First-principles data

When Mg3IrSi3 (C2/m) is calculated with DFT-r2SCAN, the energy of formation is -0.36 eV per atom.
When BaLaPt4Ge4 (Pm) is calculated with DFT-r2SCAN, the volume is 20.2 Å³ per atom.